Simulation summary

Ga2AlP3 (space group Pm, no. 6), neutral vacancy on the Ga sublattice (V(Ga)) (site 4 of 4), supercell size: 24 atoms, reference: pure elements by PET-OMat-S (machine-learned potential) -> defect formation enthalpy ΔHf 4.3 eV